hexagonal Al3Ir [P63/mmc, no. 194], isolated [2-1-10] wire in vacuum, 1.6 nm in diameter,, 56 atoms per repeat, as Al42Ir14, 300 K, current along the wire | RPBE on rescaled r2SCAN geometries (remark: not checked against measurements; partly reconstructed from the ideal cut; a slightly lower magnetic state may exist) | ballistic quantum conductance at ΔEF = -0.2 eV: 8.87 G₀ | ballistic quantum conductance at ΔEF = -0.1 eV: 7.81 G₀ | ballistic quantum conductance at ΔEF = +0.1 eV: 7.67 G₀ | ballistic quantum conductance at ΔEF = +0.2 eV: 8.96 G₀